ordered Hf0.75Ti0.25O2 (space group I-42m) by Miller's rule for second-harmonic generation (r²SCAN's χ⁽²⁾, scaled to HSE06's gap) => largest phase-matchable effective SHG coefficient at 1064 nm 0.96 pm/V